Calculated properties

crystal	system	functional	remark	result
amorphous InGaZnO4 quenched at 270 K/ps	O atom (bonded to 1 In and 2 Ga; 3.21 Å from the defect) at an O vacancy holding two H (charge 0; as two H on metals; the missing O was bonded to 2 In, 1 Ga and 1 Zn; nearest metals Ga at 1.8 Å, In at 2.2 Å, In at 2.3 Å, Zn at 2.3 Å and In at 3.6 Å)	LAK on r2SCAN geometries	such values missed their lab check; a learned potential made the glass	¹⁷O quadrupolar coupling constant C_Q 4.32 MHz
a-InGaZnO (In:Ga:Zn = 5:1:6)	O atom (bonded to 1 In and 3 Zn; 3.40 Å from the defect) at an O vacancy holding one H (charge -1; as H on metal; the missing O was bonded to 1 In, 1 Ga and 2 Zn; nearest metals Zn at 1.9 Å, Ga at 1.9 Å, In at 2.2 Å, Zn at 2.3 Å and Zn at 3.4 Å)	DFT-r2SCAN	such values missed their lab check; a learned potential made the glass; it may ionize in a larger cell; metals trap two of the electrons, and in HSE06 such forms are almost never as stable as charge +1	¹⁷O quadrupolar coupling constant C_Q -5.09 MHz; EFG tensor asymmetry 0.42